{"formula": "orthorhombic Ba1 S4 Sr3", "sg": "Cmmm, orthorhombic", "case": "substitutional selenium impurity at the sulfur site (next to 2 Ba and 4 Sr), on 1 of 16 sublattice sites", "xc": "DFT (r2SCAN)", "lattice parameter a [Å]": 8.718, "unit-cell parameter b [Å]": 12.31, "lattice parameter c [Å]": 4.353, "average distance from the impurity site to the 6 nearest atoms [Å]": 3.128, "change in cell volume per atom [%]": 0.757}
{"formula": "orthorhombic Ag2 S1 Se2 Sn1", "sg": "Cmc2₁, orthorhombic", "xc": "hybrid DFT (HSE06)", "lattice parameter a [Å]": 12.78, "unit-cell parameter b [Å]": 7.384, "lattice parameter c [Å]": 6.847, "calculated density [g/cm3]": 5.391, "average nearest-neighbor distance ⟨dNN⟩ [Å]": 2.527, "separation of the closest pair of atoms [Å]": 2.484}
{"formula": "hexagonal Te1 Zn1", "sg": "P6₄22, hexagonal", "xc": "hybrid DFT (HSE06)", "lattice parameter a [Å]": 4.312, "lattice parameter c [Å]": 9.736}
{"formula": "cubic Cu2 O1 Ti4", "sg": "Fd-3m, cubic", "case": "substitutional indium impurity at the copper site, on 1 of 8 sublattice sites", "xc": "DFT (r2SCAN)", "lattice parameter a [Å]": 11.49, "average distance from the impurity site to the 12 nearest atoms [Å]": 2.798, "change in cell volume per atom [%]": 2.603}